Simulation summary

gaseous TiCl2I (name: dichloroiodotitanium) was studied in G0W0@ωB97X-D3(BJ)//ωB97X-D3(BJ) (remark: not checked against measurements), where its binding energy of occupied level 1, counted from the highest, with levels of like energy grouped equals 9.6 eV, its binding energy of occupied level 2, counted from the highest, with levels of like energy grouped equals 10.4 eV, its binding energy of occupied level 3, counted from the highest, with levels of like energy grouped equals 11.4 eV, its binding energy of occupied level 4, counted from the highest, with levels of like energy grouped equals 11.5 eV, its binding energy of occupied level 5, counted from the highest, with levels of like energy grouped equals 12.4 eV and its binding energy of occupied level 6, counted from the highest, with levels of like energy grouped equals 12.6 eV.